Computed values

Within HSE06, a neutral B vacancy (VB) in Ba2SrB2O6 in C2/m, no. 12 (simulation box of 33 atoms) (remark: doubtful) is found to have a computed widest gap near the Fermi level of 2.324 eV.
Within r2SCAN, K3SiTe3 in C2/m, no. 12 is found to have a computed widest gap near the Fermi level of 2.194 eV and a computed gap between filled and empty levels of 2.194 eV.
Within GW (G0W0@r2SCAN), a neutral Cu vacancy (VCu) in CuAuF5 in C2/c, no. 15 (simulation box of 28 atoms) (remark: doubtful) is found to have a computed widest gap near the Fermi level of 1.440 eV.
K2CdSn in Cmcm, no. 63 was studied in HSE06, where its computed widest gap near the Fermi level equals 0.286 eV and its computed gap between filled and empty levels equals 0.286 eV.